formula; case; method; remark; result
Zn solute at the Σ7(321)[-111] STGB of fcc Cu; one solute atom per 0.96 nm²; RPBE; only its sign in r2SCAN was checked against measurements; free-surface minus interface segregation energy per solute atom (Rice-Wang, negative = embrittling), with the most stable site on either fracture surface -0.15 eV
otherwise H-covered Si(001)-2×1; band of the Ge-H stretch of GeH bonded to three Si (one mode per cell) at the reacting site before the step I* + H* → HI(g) (at facing atoms of two dimer rows (Si-I and Ge-H)), 2.4 nm² cell; rev-vdW-DF2; not checked against measurements; out-of-plane IR intensity per cell 18 km/mol